When a dilute Ba solute in ScGe2 (Cmcm) is calculated with r2SCAN meta-GGA, the solution enthalpy ΔH_sol of barium is 1.07 eV, the Ba dissolution enthalpy under solute-saturated conditions is 2.96 eV, the change in supercell volume due to one Ba atom is 36.7 Å^3 and the binding energy E_b of the Ba–vacancy pair is 1.20 eV.